compound	symmetry	case	method	cell volume per atom [Å³/atom]
tetragonal SnTi2Sr3O9	No. 123	-2.4% strain applied along the [100] axis	MACE-MPA-0 (machine-learned potential)	13